BEEF-vdW against the same mixture relaxed again run on Hf3MoAs6 [Pmc21], compare: mixture finished: BEEF-vdW decomposition energy ΔEd (compound minus competing-phase mixture) = 50 meV per atom
r2SCAN+rVV10 run on Bi2S5 [I4] finished: density ρ = 4.76 g cm⁻³, energy relative to competing phases = 86 meV per atom, cohesive energy = 3.16 eV per atom
r²SCAN run on ZrTiMn2Ge2 [No. 189] finished: density ρ = 6.72 g cm⁻³, energy relative to competing phases = 7 meV per atom, cohesive energy = 4.74 eV per atom, total DOS at the Fermi energy = 0.39 per eV per atom
r²SCAN run on WMnB [No. 69] finished: net magnetic moment μ = 0.0 μB per atom